DFT results

r²SCAN+U shifted to the HSE06 gap run on bismuth chromite (R3m) finished: refractive index at long wavelengths = 2.38, electronic permittivity = 5.68, refractive index at 589 nm = 2.47, birefringence at long wavelengths = 0.027, birefringence at 589 nm = 0.041, Abbe number = 22